First-principles data

compound, symmetry, case, theory, remark, result
SnAuPr, P63mc, hole transport, r2SCAN + spin-orbit coupling, "The undoped crystal's own electrons and holes change the coefficient by 10 μV/K or more up to 10²⁰ per cm³ at 300 K, up to 10²⁰ at 600 K and up to 10²⁰ at 900 K, and the second set's often at heavier doping and lower temperature too. Those values, of which some even have their sign reversed, hang on the overlap, and on giving electrons and holes the same relaxation time. r2SCAN can close a real gap. In the DFT code and without spin-orbit coupling, HSE06 gives these bands no gap", Seebeck coefficient at 300 K and a carrier concentration of 1e+18 cm⁻³ -19 μV/K; Seebeck coefficient at 300 K and a carrier concentration of 1e+19 cm⁻³ -18 μV/K; Seebeck coefficient at 300 K and a carrier concentration of 1e+20 cm⁻³ -9 μV/K; Seebeck coefficient at 300 K and a carrier concentration of 1e+21 cm⁻³ 13 μV/K
TbCl2F, C2/c, hole transport, hybrid DFT (HSE06), -, Seebeck coefficient at 300 K and a carrier concentration of 1e+18 cm⁻³ 682 μV/K; Seebeck coefficient at 300 K and a carrier concentration of 1e+19 cm⁻³ 484 μV/K; Seebeck coefficient at 300 K and a carrier concentration of 1e+20 cm⁻³ 289 μV/K; Seebeck coefficient at 300 K and a carrier concentration of 1e+21 cm⁻³ 119 μV/K
Cs3ReO5, Cmcm, holes, r2SCAN + spin-orbit coupling, "The holes are so heavy that they may hop rather than move in bands, which the calculation assumes", Seebeck coefficient at 300 K and a carrier concentration of 1e+18 cm⁻³ 808 μV/K; Seebeck coefficient at 300 K and a carrier concentration of 1e+19 cm⁻³ 609 μV/K; Seebeck coefficient at 300 K and a carrier concentration of 1e+20 cm⁻³ 411 μV/K; Seebeck coefficient at 300 K and a carrier concentration of 1e+21 cm⁻³ 209 μV/K
ZnGa3ON3, P1, holes, HSE06 + spin-orbit coupling, -, Seebeck coefficient at 300 K and a carrier concentration of 1e+18 cm⁻³ 607 μV/K; Seebeck coefficient at 300 K and a carrier concentration of 1e+19 cm⁻³ 410 μV/K; Seebeck coefficient at 300 K and a carrier concentration of 1e+20 cm⁻³ 225 μV/K; Seebeck coefficient at 300 K and a carrier concentration of 1e+21 cm⁻³ 86 μV/K
TaTl3S4, I-43m, conduction-band electrons, r2SCAN + spin-orbit coupling, -, Seebeck coefficient at 300 K and a carrier concentration of 1e+18 cm⁻³ -497 μV/K; Seebeck coefficient at 300 K and a carrier concentration of 1e+19 cm⁻³ -301 μV/K; Seebeck coefficient at 300 K and a carrier concentration of 1e+20 cm⁻³ -128 μV/K; Seebeck coefficient at 300 K and a carrier concentration of 1e+21 cm⁻³ -51 μV/K
β-tridymite silica, P63/mmc, conduction-band electrons, r2SCAN + spin-orbit coupling, -, Seebeck coefficient at 300 K and a carrier concentration of 1e+18 cm⁻³ -431 μV/K; Seebeck coefficient at 300 K and a carrier concentration of 1e+19 cm⁻³ -239 μV/K; Seebeck coefficient at 300 K and a carrier concentration of 1e+20 cm⁻³ -84 μV/K
GaInBa2O5, Imma, hole transport, HSE06 + spin-orbit coupling, -, Seebeck coefficient at 300 K and a carrier concentration of 1e+18 cm⁻³ 526 μV/K; Seebeck coefficient at 300 K and a carrier concentration of 1e+19 cm⁻³ 328 μV/K; Seebeck coefficient at 300 K and a carrier concentration of 1e+20 cm⁻³ 133 μV/K; Seebeck coefficient at 300 K and a carrier concentration of 1e+21 cm⁻³ 16 μV/K
Zr2La2O5S2, I4/mmm, hole transport, r2SCAN + spin-orbit coupling, -, Seebeck coefficient at 300 K and a carrier concentration of 1e+18 cm⁻³ 514 μV/K; Seebeck coefficient at 300 K and a carrier concentration of 1e+19 cm⁻³ 318 μV/K; Seebeck coefficient at 300 K and a carrier concentration of 1e+20 cm⁻³ 145 μV/K; Seebeck coefficient at 300 K and a carrier concentration of 1e+21 cm⁻³ 48 μV/K